Simulation summary

compound	symmetry	system	functional	result
CdN6	C2	at 10 GPa	PBEsol	min. optical phonon freq. at Γ (imag. as negative) 36.09 cm-1; average ε_∞ 4.778; n_∞ (orientational average) 2.186
Y2SnN	R-3m	-	SevenNet-l3i5 (machine-learned potential)	min. optical phonon freq. at Γ (imag. as negative) 89.98 cm-1